Simulation summary

amorphous SiO2 with 4.1×10¹⁴ OH/cm², reaction O-[C5H15N2Si]* + MoO2Cl2 → O-MoOCl2(O[C5H15N2Si])* at a full inhibitor layer of tris(dimethylamino)(methyl)silane (bound by SiMe(NMe2)3 + H* → SiC5H15N2* + C2H7N; 1.4 per nm²), less one molecule per cell,, lateral cell area: 1.45 nm²
functional: r2SCAN+rVV10
remark: one patch of a glass that a learned potential made; the slab has a lower form
atoms-in-molecules (AIM) charge of the reacting Si atom at the transition state: 3.14 e
atoms-in-molecules (AIM) charge of the reacting Mo atom at the transition state: 2.53 e

a-Si3N4 with an areal density of 4.3 per nm² for NH2 and 4.3 per nm² for NH, reaction [C5H7O2]* + WCl5 → Cl* + [C5H7O2]WCl4 at a full inhibitor layer of acetylacetone (enol) (bound by Hacac + NH2* → C5H7O2* + NH3; 3.4 per nm²), less one molecule per cell,, lateral cell area: 1.16 nm²
functional: r2SCAN+rVV10
remark: one patch of a glass that a learned potential made; the slab has a lower form
atoms-in-molecules (AIM) charge of the reacting Si atom at the transition state: 3.07 e
atoms-in-molecules (AIM) charge of the reacting O atom at the transition state: -1.21 e
atoms-in-molecules (AIM) charge of the reacting W atom at the transition state: 2.31 e
atoms-in-molecules (AIM) charge of the reacting Cl atom at the transition state: -0.56 e

bare copper(111), reaction SiH3(NiPr2) → SiH2(NiPr2)* + H* (SiH3(NiPr2) = (diisopropylamino)silane) at a full inhibitor layer of butanethiol (bound by BuSH → C4H9S* + ½ H2; 6.1 per nm²), less one molecule per cell,, lateral cell area: 1.48 nm²
functional: r2SCAN+rVV10
atoms-in-molecules (AIM) charge of the reacting Si atom at the transition state: 2.10 e
atoms-in-molecules (AIM) charge of the reacting H atom at the transition state: -0.33 e